Calculated properties

1. polar orthorhombic ZrO2 (space group Pca2_1) with 6.25% of the cations replaced by V and 3.12% of the anions replaced by N, zero stress, one Zr30V2O62N2 special quasirandom structure (SQS): r2SCAN ⟨ε^S⟩, static relative permittivity 27.9, εa at fixed strain (static, long axis) 22.4, constant-strain static dielectric constant, b-axis component 30.0, κ along the polar axis c (static, fixed strain) 31.3
2. (001)-oriented anatase TiO2 after surface hydroxylation (4.7 × 10¹⁴ terminal OH groups/cm²), N atom (bonded to 2 C and Si, and to Ti of the surface) of intact adsorbed SiMe2(NMe2)2, θ = 0.78 nm⁻²: r2SCAN on r2SCAN+rVV10 geometries (remark: the real surface's full reconstruction is left out; at best metastable, as a reacted form is lower) Bader atomic charge q(N) in the electronic ground state -1.45 e, Bader charge of N with the core hole (hole charge included) -1.31 e, change in adsorbate Bader electron population from the ground state to the core-hole state (overestimates electron transfer) 0.20
3. adsorbed F2 on bare Ni(111), coverage 1.20 per nm², reacted: split into 2 × F (on Ni), 1 F-F bond opened: vdW-DF2 (remark: the same calculation in r2SCAN+rVV10 missed its lab check) reactive adsorption energy from the gas (negative if exothermic) -6.01 eV
4. BeSe in F-43m, cleavage on the (111) plane, cut between atomic planes 2.24 Å apart, with Be outermost on one side and Se on the other: r2SCAN surface broken bond density Db 8.6 per nm², longitudinal elastic constant normal to the plane 174 GPa
5. rutile GeO2, substitutional Zn on the Ge site, charge -1, spin 1/2, about D2h symmetry, nucleus: Ge with 6 O at 1.84 to 1.93 Å, 2.87 Å from the atom with the most spin, mean of 2 alike: PBEsol on HSE06 geometries (remark: not a gapped ground state in this method) nuclear quadrupole coupling constant CQ of ⁷³Ge -23.2 MHz, Voronoi spin population of the atom -0.001 electrons
6. 4H-SiC, Rh interstitial, 4H, q = +2, S = 1/2, approx. Cs point group: r2SCAN on HSE06 geometries sum of C atomic spin populations 0.30 electrons, sum of Rh atomic spin populations 0.51 electrons, sum of Si atomic spin populations 0.20 electrons
7. amorphous ternary oxide containing gallium and zinc in a mole ratio of 1 to 2, Zn atom (bonded to 4 O at 1.92 to 2.10 Å), pristine, quenched model 7: r2SCAN with semicore states (remark: such values missed their lab check; a learned potential made the glass; the sign means little, as η is near 1) C_Q (e²qQ/h) of ⁶⁷Zn 19.2 MHz
8. reaction Hf(N(CH3)2)3(NH3)(Cp)* → Hf(N(CH3)2)3(NH2)(Cp)* + H* on Hf/N-terminated HfN(100): harmonic transition-state theory on RPBE//rev-vdW-DF2 (remark: a much lower path may exist) log10(kf/s⁻¹) at 200 °C -1.3, log10(kf/s⁻¹) at 300 °C 1.0, log10(kf/s⁻¹) at 400 °C 2.6, log₁₀(k_−1/s⁻¹), reverse step, per site with θ = 1 for each reacting adsorbate, T = 300 °C -11.2
9. surface-bound CO2 on aluminum-terminated NiAl(100): rev-vdW-DF2 minimum adsorbate–surface O–Al distance 1.88 Å, minimum adsorbate–surface C–Al distance 2.02 Å, r(O–C) within the adsorbate 1.31 Å
10. reaction CH3Br* → CH3* + Br* on Al-terminated D023-ZrAl3(110): optB88-vdW//rev-vdW-DF2 (remark: the same calculation in rev-vdW-DF2 missed its lab check) intrinsic activation energy of the surface step, from the adsorbed reactant 0.23 eV, transition-state energy relative to the gas-phase reactant -0.23 eV
11. the transition state of the gas-phase ligand exchange SiHCl(CH3)2 + BH3 → SiH2ClCH3 + BH2CH3, singlet path: ωB97X-D3(BJ) bond-breaking Si···C distance 2.29 Å, Mayer bond order of the scissile silicon–carbon bond 0.38, bond-breaking B···H distance 1.25 Å, Mayer bond order of the scissile boron–hydrogen bond 0.49, r_Si–H (forming bond) 1.67 Å, MBO(Si···H) for the bond being formed 0.44
12. Al substituting for Ti at the Σ5 (310)[001] symmetric tilt grain boundary in rock-salt TiN, one solute atom per 0.57 nm²: RPBE (remark: not checked against measurements) Δ(2γ_int) per solute atom in the Rice-Wang model, solute at its most stable site on either fracture surface (negative = embrittling) 0.06 eV
13. HfO2, orthorhombic Pbca, antipolar, V_O site fraction 3.12%, uncompensated, sharing the in-plane lattice of the polar phase's (001) film at -2% biaxial strain, in the orientation where its own energy is lowest, Hf32O62 computational cell: r2SCAN+rVV10 (remark: not checked against measurements) calculated band gap (counting any defect levels) 1.68 eV
14. an extra H atom in amorphous Ta50C25N25, mean over cells: r2SCAN on a learned potential's geometries (remark: the chain of hops may not join up in DFT; a learned potential made the glass) mean hop length along the easiest endless path 1.9 Å
15. rhombohedral Bi2Te3 in R-3m, substitutional Sr on the Bi site: HSE06 (remark: this method missed its lab check) maximum stable charge state 0.00 e, lowest stable defect charge state -1 e
16. 2H-MoS2 in P63/mmc, Nb on Mo's site next to P on S's site, 2H polytype, at the measured lattice, charge 0: r2SCAN QTAIM charge of a single S atom 4.0 Å away from the defect centre -0.64 e, mean Bader charge on 2 S atoms at 4.1 Å from the defect centre -0.63 e, mean Bader charge on 2 Mo atoms at 4.1 Å from the defect centre 1.24 e